Simulation summary

C5H5ClCuN2O3 [C2/c] / r2SCAN+rVV10 / formation enthalpy: -0.46 eV atom⁻¹
ScHfPd4 intermetallic [C2/m, monoclinic] / r²SCAN / formation enthalpy: -0.80 eV atom⁻¹
Cs2Li2SnBr6 (cesium lithium tin bromide) [C2/m, monoclinic] / r2SCAN+rVV10 / formation enthalpy: -1.56 eV atom⁻¹
Hf2Mn3Co intermetallic [R-3m, rhombohedral] / r²SCAN / formation enthalpy: -0.21 eV atom⁻¹
Zr5RuSb3 (zirconium ruthenium antimonide) [P63/mcm, hexagonal] / r²SCAN / formation enthalpy: -0.72 eV atom⁻¹
Mn2As3 (manganese arsenide) [R-3c, rhombohedral] / r²SCAN / formation enthalpy: -0.21 eV atom⁻¹
Ta2Rh4Zn3 intermetallic [C2/m, monoclinic] / r²SCAN / formation enthalpy: -0.53 eV atom⁻¹
Ca3Th2ZrP6 (calcium thorium zirconium phosphide) [C2/m, monoclinic] / r²SCAN / formation enthalpy: -1.56 eV atom⁻¹
Nb6VGa intermetallic [Pm-3, cubic] / r²SCAN / formation enthalpy: -0.14 eV atom⁻¹
HfNbMoIr intermetallic [F-43m, cubic] / r²SCAN / formation enthalpy: -0.55 eV atom⁻¹
V8Sn intermetallic [I4/mmm, tetragonal] / r²SCAN / formation enthalpy: -0.03 eV atom⁻¹
HfZr3Ni2 [P4mm] / r²SCAN / formation enthalpy: -0.25 eV atom⁻¹